DFT results

tetragonal Sr2TiSnO6 (space group #87), biaxially strained by +1.2% in the (001) plane | optB88-vdW | strain energy per atom: 2.951 meV per atom | avg. in-plane stress (+ = tension): 3.167 GPa
Co4GaGe3 (space group R3), -2% biaxial strain in the (11-20) plane | CHGNet 0.3.0 (machine-learned potential) | strain energy per atom: 4.840 meV per atom | avg. in-plane stress (+ = tension): -3.126 GPa
orthorhombic Ti2CrN3 (space group #71), biaxially strained by -0.8% in the (001) plane | SevenNet-0 (machine-learned potential) | strain energy per atom: 1.214 meV per atom | avg. in-plane stress (+ = tension): -2.612 GPa
tellurium-I, biaxially strained by +0.5% in the (10-10) plane | PBEsol+D3 | strain energy per atom: 0.333 meV per atom | avg. in-plane stress (+ = tension): 0.296 GPa
Si2GeO6 (space group C222), +1.6% biaxial strain in the (001) plane, other dimensions held | PET-OMat-S (machine-learned potential) | strain energy per atom: 5.731 meV per atom | avg. in-plane stress (+ = tension): 3.771 GPa
monoclinic W4SeS7 (space group #8), biaxially strained by -2.4% in the (100) plane | PET-MAD-S 1.6+D3(BJ) (machine-learned potential) | strain energy per atom: 20.81 meV per atom | avg. in-plane stress (+ = tension): -7.707 GPa
rhombohedral Co4Al3Si (space group #146), biaxially strained by +0.8% in the (0001) plane | DFT-PBEsol (remark: doubtful) | strain energy per atom: 1.568 meV per atom | avg. in-plane stress (+ = tension): 2.687 GPa
GaAlN2 (space group Pm), -2.4% biaxial strain in the (010) plane | PET-MAD-S 1.6 (machine-learned potential) | strain energy per atom: 15.67 meV per atom | avg. in-plane stress (+ = tension): -9.666 GPa
orthorhombic MnFe2Pt2Ni7 (space group #47), +2% [001] uniaxial strain, lateral dimensions fixed | PET-OMat-S (machine-learned potential) | strain energy per atom: 3.709 meV per atom | uniaxial stress σ (positive in tension): 4.883 GPa
Sn2GeSeTe2 (space group P-3m1), +2.4% shear strain between [0001] and [1-100] | optB88-vdW | strain energy per atom: 2.426 meV per atom | shearing stress (τ): 1.067 GPa
SrTiO3 (space group Imma), -1.5% uniaxial strain along [100] | CHGNet 0.3.0 (machine-learned potential) | strain energy per atom: 1.836 meV per atom | uniaxial stress σ (positive in tension): -3.209 GPa
trigonal ScGe2SbTe5 (space group #156), biaxially strained by -2% in the (0001) plane | rev-vdW-DF2 | strain energy per atom: 6.313 meV per atom | avg. in-plane stress (+ = tension): -1.750 GPa